DFT results

crystal  case  functional  result
gaseous InCl2(NEtMe)  name: dichloro(ethylmethylamido)indium  ωB97X-D3(BJ)  min. In-Cl distance (centre to ligand) 2.297 angstrom; longest In(center)–Cl(ligand) distance 2.313 angstrom; distance between the indium and nitrogen atoms 1.979 angstrom; bond angle ∠(Cl–In–Cl) 114 degrees; smallest ∠(Cl–In–N) 115 degrees; ∠(Cl–In–N)_max 131 degrees
gaseous InCl2(OCH2CF3)  name: dichloro(2,2,2-trifluoroethoxo)indium  ωB97X-D3(BJ)  min. In-Cl distance (centre to ligand) 2.280 angstrom; longest In(center)–Cl(ligand) distance 2.294 angstrom; distance between the indium and oxygen atoms 1.989 angstrom; bond angle ∠(Cl–In–Cl) 123 degrees; smallest ∠(Cl–In–O) 117 degrees; ∠(Cl–In–O)_max 120 degrees
gaseous InCl3(py)⁺  doublet, cation of: trichloro(pyridine)indium  ωB97X-D3(BJ)  min. In-Cl distance (centre to ligand) 2.256 angstrom; longest In(center)–Cl(ligand) distance 2.411 angstrom; distance between the indium and nitrogen atoms 2.147 angstrom; smallest angle subtended at indium by two bonded chlorine atoms 67 degrees; largest angle subtended at In by two Cl atoms 130 degrees; smallest ∠(Cl–In–N) 105 degrees
gaseous InCl2(PH3)⁻  singlet, anion of: dichloro(phosphine)indium  ωB97X-D3(BJ)  min. In-Cl distance (centre to ligand) 2.563 angstrom; longest In(center)–Cl(ligand) distance 2.579 angstrom; distance between the indium and phosphorus atoms 3.312 angstrom; bond angle ∠(Cl–In–Cl) 97 degrees; smallest ∠(Cl–In–P) 67 degrees; ∠(Cl–In–P)_max 75 degrees
gaseous InCl2(OSiMe3)  name: dichloro(trimethylsiloxo)indium  ωB97X-D3(BJ)  min. In-Cl distance (centre to ligand) 2.286 angstrom; longest In(center)–Cl(ligand) distance 2.297 angstrom; distance between the indium and oxygen atoms 1.940 angstrom; bond angle ∠(Cl–In–Cl) 119 degrees; smallest ∠(Cl–In–O) 120 degrees; ∠(Cl–In–O)_max 121 degrees